First-principles data

compound, theory, remark, "Ead, free-atom reference (negative for exothermic adsorption) [eV]"
lone Os adatom on an octahedrally coordinated (1T) PtSe2 monolayer, DFT-PBEsol, "the same calculation in r2SCAN+rVV10 missed its lab check on metal adatoms; the adatom is metastable, as it's lower once it enters or rearranges the surface; functionals disagree on its spin", -4.305
a single Cr adatom on Al(110), RPBE, "the same calculation in r2SCAN+rVV10 missed its lab check on metal adatoms; the adatom is metastable, as it's lower once it enters or rearranges the surface", -2.658